Calculated properties

Compound  Symmetry  System  Theory  Remark  Ionisation energy [eV]
Pt3VS3Se5  Cm  isolated sheet, 2 layers  r2SCAN+D3(BJ)  doubtful  5.51
HfTiS4  C2/m  sheet, 4 layers  LDA  -  6.21
B2PSb (11-20) surface  R3m  3.5 Å film  LAK  -  5.55
Na2MgSnSe4  I-4  (100) surface, 6.9 Å film  HSE  -  6.36
HgPH3  P2_1/m  isolated sheet, 1 layer  HISS+SOC  -  5.92
Ag3PSe4 (100) surface  Pmn2_1  3.9 Å film  r²SCAN  -  5.53
Ag2Cs3Cl3Br2 (100) surface  I4/mmm  7.7 Å film  HISS  -  6.21
MgBa2P2 (100) surface  Cmc2_1  8.9 Å film  WC  -  2.68
lead(II) oxide  Pnma  isolated sheet, 4 layers  r2SCAN+rVV10  -  4.79
TaS2H  R3m  isolated sheet, 1 layer  rev-vdW-DF2  -  6.87
B3NPAs (010) surface  Cm  8.9 Å film  r²SCAN  -  5.63
Pt2HfS6  R-3  isolated sheet, 2 layers  LDA  -  6.27
ZnMgS2 (110) surface  Pmn2_1  10.1 Å film  r²SCAN  -  6.37
K2RbP (110) surface  Fm-3m  11.2 Å film  r2SCAN+SOC  -  2.39
Sb2SeTe2  C2/m  sheet, 2 layers  LAK  -  4.80
PtHf3S8  -  neutral S vacancy (site 4 of 4) in a sheet, 36-atom cell  LDA  doubtful  6.30